extra Li atom in FSG dielectric (SiOF) (7% F), Fermi level at the middle of the band gap; DD-PBE0 on r²SCAN geometries (remark: not checked against measurements; the glass is a bond-switching model); minimum-energy charge state q 1 e
pristine (001) facet of m-HfO₂, surface Hf atom (bonded to 5 O, and to Cl of the adsorbate; 0.8 Å below the adsorbate-free surface's top heavy atom; Hf-O 1.98 to 2.53 Å, Hf-adsorbate Cl 2.57 Å) beside reacted BCl3 (split into BCl2 (on Hf and O) and Cl (on Hf)), adsorbate coverage of 0.95 per nm²; r²SCAN on r²SCAN+rVV10 geometries (remark: the surface is metastable, as it has a lower form; other products may be lower); ground-state QTAIM charge of Hf 2.58 e; QTAIM charge of Hf in the presence of the core hole, including the hole's charge 2.71 e
bare W(110) surface, reaction [C4H7O]* + Hf(MeCp)2Me(OMe) → Me* + [C4H7O]Hf(MeCp)2(OMe)* (Hf(MeCp)2Me(OMe) = methoxo(methyl)bis(methylcyclopentadienyl)hafnium) at a full inhibitor layer of butanal (bound by butanal → C4H7O* + ½ H2; 4.0 per nm²), in-plane cell area 1.48 nm²; optB88-vdW//r²SCAN+rVV10 (remark: not checked against measurements; a product has no bond to the surface, and might desorb); ΔE, separated reactants → adsorbed products -0.78 eV
clean RuAl(110) slab, Ge atom (in GeH2; bonded to 2 H, and to 2 Ru of the surface) of reacted GeH4 (split into GeH2 (on Ru) and 2 × H (on Ru)), adsorbate coverage of 1.00 per nm²; r²SCAN ΔSCF on r²SCAN+rVV10 geometries (remark: not checked against measurements; a 3p hole stands in for the 3d one; other products may be lower); ΔE_B(Ge 3d5/2) relative to Ge bound to 4 H in GeH₄(g), with the adsorbate-free work function φ added to the Fermi-referenced E_B -3.63 eV; initial-state (IS) shift of the Ge 3d5/2 core-electron binding energy from that of Ge attached to 4 H in gaseous GeH₄, corrected by adding the adsorbate-free surface's work function 0.00 eV; final-state (FS) term of the Ge 3d5/2 CLS (ref. Ge bound to 4 H in GeH₄ gas, adsorbate-free surface WF added) -3.63 eV
Zn-Ta codoped zincblende GaN with 4.17% and 2.08% of the cations replaced, respectively, zero external stress, random alloy modelled by one Ga₄₅Zn₂TaN₄₈ SQS; r²SCAN+rVV10; effective CN of Ga 4.0; mean bond length at Ga sites 1.944 angstrom; effective CN of Ta 4.0; mean bond length at Ta sites 1.943 angstrom; effective CN of Zn 4.0; mean bond length at Zn sites 2.014 angstrom
oxygen vacancy with incorporated chlorine near the interface between amorphous Al₂O₃ and the amorphous InGaZnO₄ beneath it, z = 2.0 Å into amorphous Al₂O₃, with z = 0 at interface 1; HSE (remark: one site in one model; not checked against measurements); chlorine binding energy (positive when bound, relative to the free atom) for a charge-conserving reaction at q = +1 4.04 eV
a-InGaO (In:Ga = 3:1), Ga atom (bonded to 5 O; 3.22 Å from the defect) at an O vacancy (charge 0; the missing O was bonded to 1 In and 2 Ga; nearest metals Ga at 2.0 Å, In at 2.0 Å, Ga at 2.7 Å, Ga at 3.2 Å and In at 3.5 Å); LAK on r²SCAN geometries (remark: such values missed their lab check; a learned potential made the glass); ⁷¹Ga quadrupole coupling constant (C_Q) 11.5 MHz
bare NiSi(010), in the setting Pnma, whose b is the shortest axis, C atom (in CH3; bonded to 3 H, and to Si of the surface) of reacted AlMeCl2 (split into AlCl2 (on Ni and Si) and CH3 (on Si)), coverage 0.89 per nm²; RPBE ΔSCF on r²SCAN+rVV10 geometries (remark: not checked against measurements; the thin slab distorts; the surface is metastable, as it has a lower form; other products may be lower); core-level C 1s binding-energy shift (relative to C bonded to 3 H and Al in gaseous AlMeCl2, after adding the adsorbate-free surface's work function) -2.54 eV
chlorine-covered silicon (001) 2×1 surface, reaction Ge2H6(g) + Cl* → GeH3* + GeH3Cl(g) (exchange with a surface group; the two bonds swap partners) at a surface Si atom, in-plane supercell area 2.36 nm²; ωB97M-V//r²SCAN+rVV10 (remark: not checked against measurements; other bonds change too; the product isn't quite the equation's); E_a,rev (from adsorbed products) 0.74 eV
dissociative electron capture by CH₂OH in the gas phase giving CH₂ + OH⁻, parent molecule: hydroxymethyl radical; r²SCAN-D4//ωB97X-D3(BJ) (remark: not checked against measurements); thermochemical reaction threshold ΔE(0 K) 2.77 eV
gaseous FeBr2(CO)4, name: dibromotetracarbonyliron; ωB97M-V without VV10//ωB97X-D3(BJ) (remark: not checked against measurements); mean static electronic polarizability ⟨α⟩ 18.9 Å3
3C-SiC:B (F-43m, [B] = 1.5×10²¹ cm⁻³, 3.12% of C sites), periodic charge-neutral doping, pristine r2SCAN lattice constants, SOC not included; r²SCAN (remark: the same calculation in HSE06 missed its lab check); calculated bandgap shift of the undoped host with the same number of holes and a uniform compensating background 0.039 eV; hole optical effective mass (undoped host, same hole concentration, jellium background) 0.714 m_0; unscreened plasmon energy of the undoped host at matched hole density in a homogeneous neutralizing background 1.71 eV
bare Ru(0001) surface, band of the antisymmetric N-H stretch of NH2 bonded to two Ru (one mode per cell) at the reacting site after the step NH3 → NH2* + H* (NH3 dissociates at a bond to H), 1.0 nm² per periodic cell; GGA-PBEsol (remark: the product may have lower forms); average length of the bonds undergoing the stretching vibration 1.027 angstrom
dissociative electron attachment to gas-phase CaF₂ yielding F⁻ and CaF; PBE0-D3(BJ)//ωB97X-D3(BJ) (remark: not checked against measurements); thermochemical reaction threshold ΔE(0 K) 2.60 eV
a-InGaZnO₄, O atom (neighbours Ga at 1.84 Å (which has 4 O), In at 2.17 Å (6 O), In at 2.21 Å (4 O); 2.61 Å from the defect) at an O vacancy (charge +1; the missing O was bonded to 3 In and 1 Ga; nearest metals In at 2.0 Å, In at 2.1 Å, In at 2.4 Å, Ga at 2.4 Å and Ga at 2.9 Å); LAK on r²SCAN geometries (remark: not checked against measurements; a learned potential made the glass; this form is never the stable one in HSE06); ¹⁷O isotropic hyperfine coupling constant -56.3 MHz; principal value of A(¹⁷O) with the smallest magnitude -46.7 MHz; ¹⁷O hyperfine principal value (intermediate in magnitude) -47.0 MHz; ¹⁷O hyperfine coupling A_zz (largest-magnitude principal value) -75.3 MHz
β-phase Si₃N₄ (0001) surface with areal densities of 6.0 NH₂/nm² and 6.0 NH/nm², band of the rock of CH3 bonded to Si (mixed with the bend of NH bonded to two Si; the 3rd highest in wavenumber of 3 such; 2 modes per cell) at the reacting site after the step N-H* + SiMe3Cl → N-SiMe3* + HCl, 1.5 nm² per periodic cell; rev-vdW-DF2 (remark: such values missed their lab check in r2SCAN+rVV10; the product may have lower forms; less sure, as it couples to atoms that were held); harmonic freq. (intensity-weighted avg.) 673 cm-1
dissociative ionization of gaseous SbF₂ into SbF + F⁺ + 2 e⁻ by electron impact; r²SCAN-D4//ωB97X-D3(BJ) (remark: not checked against measurements); thermochemical reaction threshold ΔE(0 K) 22.06 eV
pristine Cu(100), ordered monolayer of the alkyne C20H38 (R-C≡CH → RCC* + ½ H2, R = octadecyl), 3.94 × 10¹⁴ molecules/cm², 1 per cell; optB88-vdW on rev-vdW-DF2 geometries (remark: not checked against measurements); reaction energy per molecule relative to the uncoated surface and gas-phase molecules (negative = favorable) -3.10 eV
β-ZrF4(100) with one added ZrF4 unit, ligand transfer F* + Hhfac → hfac* + HF, which hands hfac to the added Zr atom (originally bonded to 6 F), 1.54 nm² cell; r²SCAN+rVV10 (remark: not checked against measurements); E_ads before reaction (negative = bound) -1.20 eV; ΔE_rxn (separated reactants → separated products) -0.54 eV; reaction energy from the separated reactants to the adsorbed products, before desorption -0.19 eV
β-gallia, nitrogen at an interstitial site; G0W0@r²SCAN + r²SCAN relaxation energies (remark: a lower state may be missing; an unsure finite-size correction; a charge may not be stable; the host's gap may be too narrow; not converged with the cell's size; not checked against measurements); transition level ε(2+/3+) measured from the VBM 1.67 eV
CNH* dissociation to CN* + H* over the Ru/Si-terminated CsCl-type RuSi(110) slab; RPBE//rev-vdW-DF2 (remark: not checked against measurements); reaction energy for separately adsorbed reactants and products 0.61 eV
elementary step Ni(CH₂CHCH₂)₂* + O* → Ni(CH₂CHCH₂)(CH₂CHCH)* + OH* on Ni(111); rev-vdW-DF2 (remark: this method puts whole depositions too far uphill); reaction energy for separately adsorbed reactants and products -0.25 eV
spinel CuIr₂S₄, r2SCAN-relaxed structure; r²SCAN + Boltzmann transport with a constant mean free path (remark: this method missed its lab check; the mean Hall coefficient's sign depends on the scattering that is assumed); low-field ordinary Hall constant at 295 K (positive if hole-like) 2.59 ×10⁻¹⁰ m³/C
a-InZnO (In:Zn = 1:1), metal with a share of the trapped electrons at interstitial H (charge -1; with two electrons trapped on metals); HSE06 on r²SCAN geometries (remark: such values missed their lab check; a learned potential made the glass; some sites may ionize in a larger cell; most sites include a lasting rearrangement of the glass; most sites are probably less stable than at charge +1); zinc-67 quadrupolar coupling magnitude C_Q averaged across 6 sites where the atom is zinc 13.7 MHz; lower end of the range of ⁶⁷Zn C_Q magnitudes across 6 sites occupied by zinc 9.9 MHz; largest absolute ⁶⁷Zn NQCC (C_Q) of 6 sites with Zn in that position 19.6 MHz; ⁶⁷Zn NQCC (C_Q) magnitude scatter (1σ, N = 6 Zn sites) 3.8 MHz
the gas-phase dissociation MoF5Cl⁺ → MoF4Cl + F⁺; ωB97M-V//ωB97X-D3(BJ) (remark: not checked against measurements); energy of dissociation at 0 K 9.18 eV
AlN (aluminium nitride), chlorine replacing nitrogen, charge -1, spin 1/2, about Cs symmetry, nucleus: N with 4 Al at 1.87 to 1.92 Å, 3.65 Å from the atom with the most spin, mean of 2 alike; r²SCAN on HSE06 geometries; C_Q(¹⁴N) 0.29 MHz; atomic spin population (Voronoi partitioning) 0.034 electrons
gaseous W(CO)(NO)⁻, anion of: carbonyl(nitrosyl)tungsten; ωB97M-V//ωB97X-D3(BJ) (remark: spin-contaminated); spin multiplicity of the lowest electronic state 1
Ti-doped Σ3 (111)[11̄0] symmetric tilt grain boundary of fcc Al, solute in place of a boundary-plane Al atom, 1 per 0.83 nm²; r²SCAN (remark: this method missed its lab check; may depend on the cell's size); E_seg relative to a substitutional site in bulk Al (negative if bound) 0.00 eV
bare TiSi₂ (001) substrate (C54 phase), surface Ti atom (bonded to 7 Si, and to F and 2 C of the adsorbate; 0.2 Å above the adsorbate-free surface's top heavy atom) beside reacted hexafluorobutadiene (split into C4F3 (on Si and Ti) and 3 × F (on Ti)), adsorbate coverage of 0.64 per nm²; RPBE ΔSCF on r²SCAN+rVV10 geometries (remark: its lab check passed, but had no case like this; the thin slab distorts; the surface is metastable, as it has a lower form; other products may be lower); XPS chemical shift of Ti 2p3/2 from the substrate component 1.10 eV
reactant complex (RC) for MoF₆ + (CH₃)₂NNH₂ → Mo(CH₃N(CH₃)NH)F₅ + HF (protolysis, gas phase), in the singlet electronic state; ωB97X-D3(BJ); distance between the H and F atoms that become bonded in the reaction 2.12 angstrom; H–F Mayer BO (bond made in the reaction) 0.00
interstitial K in amorphous La₂O₃, in charge state +1, mean value across supercells; RPA on r²SCAN's orbitals (remark: not checked against measurements; a learned potential made the glass; a lower path may be missing; a saddle is unconfirmed; from 1 of 3 cells); shift relative to r2SCAN in the migration barrier over 10 Å from the lowest site 0.27 eV
gaseous Te(NMe2)(OH), name: (dimethylamido)(hydroxo)tellurium; ωB97X-D3(BJ); Te–N separation 1.968 angstrom; Te–O separation 1.973 angstrom; ∠N–Te–O 101 deg